[LDA] LaIn2N3 in P-3m1, no. 164, ordered, space group P3m1, 33% unlike pairs (remark: doubtful: it includes the strain energy of another functional's geometry): relative energy vs. the P-3m1 ordering with 33% heteroatomic pairs = 3.158 meV atom⁻¹
[LDA] Hf3S4Se2 in P-3m1, no. 164, ordered, space group P-3m1, 17% unlike pairs (remark: doubtful: it includes the strain energy of another functional's geometry): relative energy vs. the P-3m1 ordering with 33% heteroatomic pairs = 3.698 meV atom⁻¹
[PBEsol] Sc3C2F in P-3m1, no. 164, ordered, space group P3m1, 33% unlike pairs: relative energy vs. the P-3m1 ordering with 33% heteroatomic pairs = -0.002 meV atom⁻¹
[PBEsol] K2NaCl3 in P-3m1, no. 164, ordered, space group P-3m1, 17% unlike pairs (remark: doubtful: it includes the strain energy of another functional's geometry): relative energy vs. the P-3m1 ordering with 33% heteroatomic pairs = -0.057 meV atom⁻¹